DFT results

[SG4] rhombohedral ordered GaP0.8Sb0.2 (R3m) (remark: without LO-TO splitting): top optical phonon = 369 cm⁻¹
[DFT-PBEsol] In5AlP6 (P-4m2) (remark: without LO-TO splitting): top optical phonon = 406 cm⁻¹